Calculated properties

## MnFe3 [No. 194]
SevenNet-0 (machine-learned potential) results
lowest zone-center optical phonon frequency (negative if imaginary): 110.8 cm⁻¹

## ScAuZnAl [No. 216]
PBEsol results
lowest zone-center optical phonon frequency (negative if imaginary): 105.8 cm⁻¹

## LaIn6 [No. 125]
MACE-MPA-0 (machine-learned potential) results
lowest zone-center optical phonon frequency (negative if imaginary): 17.23 cm⁻¹

## Fe2Co3Ge [No. 164]
PBEsol results
lowest zone-center optical phonon frequency (negative if imaginary): 91.26 cm⁻¹

## Ru3CuAl6 [No. 38]
PBEsol results
lowest zone-center optical phonon frequency (negative if imaginary): 89.62 cm⁻¹

## GaAl2Te3 [C2/m]
MACE-MPA-0+D3(BJ) (machine-learned potential) results
lowest zone-center optical phonon frequency (negative if imaginary): 35.64 cm⁻¹

## ZrTa2WC4 [No. 160]
PBEsol results
lowest zone-center optical phonon frequency (negative if imaginary): 81.20 cm⁻¹

## LaScPd2Ga2 [No. 164]
PBEsol results
lowest zone-center optical phonon frequency (negative if imaginary): 76.40 cm⁻¹

## ScCuGa2 [No. 63]
PET-OMAD-S (machine-learned potential) results
lowest zone-center optical phonon frequency (negative if imaginary): 89.26 cm⁻¹

## TaNbW2 [No. 123]
PET-OMAD-S (machine-learned potential) results
lowest zone-center optical phonon frequency (negative if imaginary): 111.1 cm⁻¹

## Sr2ZnAl3 [No. 8]
PET-OMat-S (machine-learned potential) results
lowest zone-center optical phonon frequency (negative if imaginary): 82.46 cm⁻¹

## Al2PAs [No. 187]
PBEsol results
lowest zone-center optical phonon frequency (negative if imaginary): 178.6 cm⁻¹

## Cd3Hg2SeTe4 [Imm2]
MACE-MPA-0 (machine-learned potential) results
lowest zone-center optical phonon frequency (negative if imaginary): 22.74 cm⁻¹

## MgNi4As2 [No. 136]
SevenNet-l3i5 (machine-learned potential) results
lowest zone-center optical phonon frequency (negative if imaginary): 55.04 cm⁻¹

## Hg2Zn3Se4Te [No. 44]
MACE-MPA-0 (machine-learned potential) results
lowest zone-center optical phonon frequency (negative if imaginary): 11.13 cm⁻¹

## Ti5NbZn6 [No. 71]
MACE-MPA-0 (machine-learned potential) results
lowest zone-center optical phonon frequency (negative if imaginary): 103.4 cm⁻¹

## Ca5Pd4Au [No. 123]
PET-OMAD-S (machine-learned potential) results
lowest zone-center optical phonon frequency (negative if imaginary): 37.15 cm⁻¹

## Zr4PtCu [No. 97]
PET-MAD-S 1.6 (machine-learned potential) results
lowest zone-center optical phonon frequency (negative if imaginary): 91.49 cm⁻¹

## PtAl4Ge [No. 123]
PBEsol results
lowest zone-center optical phonon frequency (negative if imaginary): 105.9 cm⁻¹

## Zr2Ni2Ag [No. 127]
PBEsol results
lowest zone-center optical phonon frequency (negative if imaginary): 93.07 cm⁻¹

## Rb2GeBr2I2 [No. 139]
PET-OMat-S+D3(BJ) (machine-learned potential) results
lowest zone-center optical phonon frequency (negative if imaginary): -35.75 cm⁻¹

## In5NP3As [R3m]
PET-OMat-S (machine-learned potential) results
lowest zone-center optical phonon frequency (negative if imaginary): 35.12 cm⁻¹

## Pd5Au [No. 12]
EAM (force field) results
lowest zone-center optical phonon frequency (negative if imaginary): 76.61 cm⁻¹

## BaAuZnIn [No. 160]
PET-MAD-S 1.6 (machine-learned potential) results
lowest zone-center optical phonon frequency (negative if imaginary): 68.33 cm⁻¹